Task: estimate the optB86b-vdW+U result for Na2FeBr4 [Cmmm, no. 65].
Answer: maximum atom-resolved spin moment 3.749 μ_B

Q: What does hybrid DFT (HSE06) give for Sr2Pb [Pnma, no. 62]?
A: The theoretical E_g is 0.28 eV.

Task: estimate the DFT (PBEsol) result for Y2Pd4CuGa3 [P-4m2, no. 115].
Answer: average DOS within approximately ±0.4 eV of the Fermi level 0.527 states/eV per atom

Task: estimate the DFT (r2SCAN) result for Cu3AuAg2In4Sn2 [Fmm2].
Answer: average DOS within approximately ±0.4 eV of the Fermi level 0.333 states/eV per atom and Au2AgIn2Sn–Cu2AgIn2Sn mixing energy (P-4m2 endmembers as reference) 1.919 meV/atom

Q: What does DFT (PBEsol) give for Ni4SnSiO8 [F-43m, no. 216]?
A: The theoretical E_g is 0.41 eV.

Q: What does DFT (r2SCAN) give for a neutral native nickel interstitial in LaPtNiAl [R3m, no. 160] (32 atoms per supercell)?
A: The maximum host-atom displacement Δr_max is 0.331 Å.

Q: What does hybrid DFT (HSE06) give for BeCdSn2As4 [I-4, no. 82]?
A: The lattice parameter a is 5.838 Å, the unit-cell parameter c is 11.77 Å, the volumetric mass density is 5.454 g/cc, the mean nearest-neighbour distance is 2.418 Å and the min. internuclear distance is 2.294 Å.

Q: What does hybrid DFT (HSE06) give for the (100) surface of Ti5IrGa2 [I4/mmm] (9.0 Å film)?
A: The theoretical E_g is 0.00 eV.

Q: What does DFT (r2SCAN) give for SnZnGe2O6 [C2/c]?
A: The formation energy is -1.61 eV per atom.

Q: What does r2SCAN+D3(BJ) give for a neutral Cl vacancy in Al2Te2ClBr [Cm] (36-atom cell)?
A: The mean outward NN displacement Δr around the defect is -0.112 Å and the maximum host-atom displacement Δr_max is 0.180 Å.

Task: estimate the DD-RSH-CAM result for a fluorine-for-oxygen substitution (6-fold site) in tetragonal double perovskite Ba2HoTaO6 (16.7% F substitution) (remark: doubtful).
Answer: theoretical largest gap near E_F 5.540 eV, total spin moment per cell 3.741 μ_B and maximum atom-resolved spin moment 3.940 μ_B

Task: estimate the DFT (PBEsol) result for a (010)-oriented Ti3Cu2Al4 surface [C2/m, no. 12] (8.5 Å thick layer).
Answer: γ_surf 1.87 J/m^2

Task: estimate the r2SCAN+D3(BJ)-ATM result for a (110)-oriented LaYSc2O6 surface [Pmn21, no. 31] (9.3 Å thick layer).
Answer: γ_surf 2.10 J/m^2

Q: What does DFT (r2SCAN) give for ZrIrSi [Pnma, no. 62]?
A: The Debye temperature (elastic) is 438.7 K.

Task: estimate the hybrid DFT (HSE06) result for a neutral iridium antisite on the zinc site in Mg2Ir5ZnB2 [P4/mbm, no. 127] (40-site supercell, all Δμ = 0 relative to the elemental phases) (remark: doubtful: it includes the strain energy of another functional's geometry).
Answer: defect formation enthalpy ΔH_f 1.52 eV

Q: What does DFT (PBEsol) give for an isolated sheet of NpSeO5?
A: The maximum atom-resolved spin moment is 0.767 μ_B.

Task: estimate the MACE-MPA-0 (machine-learned potential) result for V8Ni [I4/mmm, no. 139].
Answer: cell volume per atom 13.1 A^3/atom

Q: What does optB88-vdW give for a neutral missing zirconium atom in ScZrP2 [R-3m, no. 166] (52-site supercell, all Δμ = 0 relative to the elemental phases) (remark: doubtful: it includes the strain energy of another functional's geometry)?
A: The defect formation enthalpy ΔH_f is 3.86 eV.

Task: estimate the hybrid DFT (HSE06) result for a neutral Ba vacancy (9-fold site) in Ba3Ru2O7 [I4/mmm] (24-atom cell).
Answer: average DOS within approximately ±0.4 eV of the Fermi level 0.145 states/eV per atom, DOS spin polarization near E_F -82.19 % and maximum atom-resolved spin moment 1.629 μ_B

Q: What does PET-OMAD-S (machine-learned potential) give for VCuAl [P4/nmm, no. 129]?
A: The elastic stiffness coefficient c44 is 85.30 GPa, the Poisson's ratio (Hill) is 0.323, the polycrystalline longitudinal elastic wave velocity v_l is 5.929 km s⁻¹, the transverse sound velocity v_t of the polycrystalline aggregate is 3.030 km s⁻¹ and the Debye temperature (elastic) is 428.7 K.

Q: What does DFT (r2SCAN) give for Ti2S3 [R-3, no. 148]?
A: The lattice parameter a is 5.948 Å and the unit-cell parameter c is 17.32 Å.

Q: What does DFT (r2SCAN) give for Sn2GeSi2C [Cm, no. 8]?
A: The formation energy is 0.44 eV per atom.

Q: What does rev-vdW-DF2 give for Sb substituting for Se (site 6 of 8) in a sheet of HfPt4S2Se8 (1 in 16) (remark: doubtful: it includes the strain energy of another functional's geometry)?
A: The substitution energy is 0.57 eV.

Q: What does HSEsol give for Nb2Pt2Ag5Pd3 [Cm, no. 8]?
A: The cell volume per atom is 15.7 A^3/atom.

Task: estimate the hybrid DFT (HSE06) result for a magnesium-for-indium substitution in Ti4InSnC2 [P-6m2, no. 187] (1 out of 4).
Answer: average DOS within approximately ±0.4 eV of the Fermi level 0.307 states/eV per atom

Q: What does DFT (r2SCAN) give for a neutral O vacancy in CsBiO2 [C2/c] (32-atom cell, from the pure elements)?
A: The defect formation enthalpy ΔH_f is 3.29 eV.

Task: estimate the MACE-MPA-0 (machine-learned potential) result for ordered Sn0.75Ge0.25O2 [Immm, no. 71].
Answer: cell volume per atom 11.8 A^3/atom

Q: What does HISS give for Ba2PdAg3Sb4 [P-4m2] (remark: doubtful)?
A: The average DOS within approximately ±0.4 eV of the Fermi level is 0.325 states/eV per atom.

Task: estimate the rVV10 result for a sheet of La2SnI2 [P-3m1] (1 layer) (remark: doubtful: the gap is so narrow that the bands may be inverted).
Answer: hole eff. mass (directional harmonic avg.) 0.543 m_0

Q: What does r2SCAN+SOC give for a neutral missing sulfur atom in PdGeS [Pca21, no. 29] (24-site supercell, all Δμ = 0 relative to the elemental phases) (remark: doubtful: it includes the strain energy of another functional's geometry)?
A: The defect formation enthalpy ΔH_f is 2.35 eV.

Q: What does DFT (LDA) give for a phosphorus-for-vanadium substitution in Sr3V2O8 [R-3m, no. 166] (1 out of 8) (remark: doubtful: it includes the strain energy of another functional's geometry)?
A: The substitution energy is -0.63 eV.

Q: What does r2SCAN+D4 give for a neutral missing aluminum atom (5-fold site) in LaGaAl3 [I4mm, no. 107] (45 atoms per supercell)?
A: The average DOS within approximately ±0.4 eV of the Fermi level is 0.427 states/eV per atom.